Calculated properties

optB88-vdW predicts that a neutral Al-on-Zn antisite in Ba4ZnAl in P4/mmm (24-atom cell, from the pure elements) (remark: doubtful: it includes the strain energy of another functional's geometry) has an E_form of 0.0 eV.

PBEsol gives a hexagonal InCu4Mn(10-10) slab in P63mc (4.2 Å slab) (remark: doubtful: the result may have an error that comes from the set-up or the analysis) a largest on-site spin moment of 3.945 Bohr magnetons.

PBEsol predicts that a Ga atom occupying a B lattice site (Ga_B) in hexagonal Pt8SrBaB2 in P6/mmm (substituted fraction x = 1/6) has a ΔE_sub of 0.7 eV.

HSE06 gives an orthorhombic Al6Cu5Rh(010) slab in Cmmm (18.9 Å slab) (remark: doubtful: it includes the strain energy of another functional's geometry) an E_surf of 1.1 J m⁻².

MS-B86bl gives a neutral Cu vacancy (V_Cu) in monoclinic Cu2NaH2Se2O10 in C2/m (34 atoms per supercell, pure elements as reference) (remark: doubtful: it includes the strain energy of another functional's geometry) an E_form of 3.8 eV.

PBEsol gives a Fe atom occupying a Ni lattice site (Fe_Ni) in L12 SnNi3 (substituted fraction x = 1/24) a ΔE_sub of 0.7 eV.

EAM (force field) gives cubic Ni3CoFe12 in Pm-3m a K_0 of 163 GPa.

r²SCAN gives an orthorhombic Ba2Si(001) slab in Pnma (10.0 Å slab) a calculated bandgap of 0.3 eV.

PBEsol gives tetragonal Zr2La2O5Te2 in I4/mmm a ΔH_f of -2.9 eV per atom.

LDA gives a tetragonal Zn3TiZr2(101) slab in P4/mmm (6.1 Å slab) a DOS near E_F (about ±0.2 eV) of 1.369 states/eV per atom.

HSE06 predicts that monoclinic Na3Rb2Br5 in C2/m has a calculated largest energy gap near the Fermi level of 5.150 eV and a calculated energy gap between occupied and unoccupied states of 5.150 eV.

r²SCAN gives a neutral Ge-on-Sn antisite (next to 1 Ge and 3 Sn) in Sn3Ge7Si2 in P3m1 (36-atom cell) a mean radial shift ⟨Δr⟩ of the defect's first neighbours (negative if inward) of -0.144 Å and a largest atomic shift in the host crystal of 0.166 Å.

HSE06 gives monoclinic MoWO6 in Pm (remark: doubtful) a m_e* of 0.75 m0.

r²SCAN predicts that an orthorhombic WTa5(100) slab in Cmmm (13.8 Å slab) has an E_surf of 2.7 J m⁻².

EAM (force field) gives a tetragonal Mo4Ta5(100) slab in I4/mmm (19.3 Å slab) an E_surf of 2.4 J m⁻².

HSE06 gives a Co atom occupying a Zr lattice site (Co_Zr) (12-fold site) in tetragonal Zr5Te4 in I4/m (substituted fraction x = 1/15) a DOS near E_F (about ±0.4 eV) of 0.418 states/eV per atom, a spin polarisation near the Fermi level of 0.11 %, a net spin magnetization integrated over the cell of 2.035 Bohr magnetons and a largest on-site spin moment of 2.084 Bohr magnetons.